{"formula": "SrCa4S5(100) surface", "sg": "#12", "case": "thickness t = 17.5 Å", "xc": "r²SCAN", "surface energy per unit area [J m⁻²]": 1.3}
{"formula": "Pd5Au(010) surface", "sg": "#65", "case": "thickness t = 11.7 Å", "xc": "GGA-PBEsol", "surface energy per unit area [J m⁻²]": 2.0}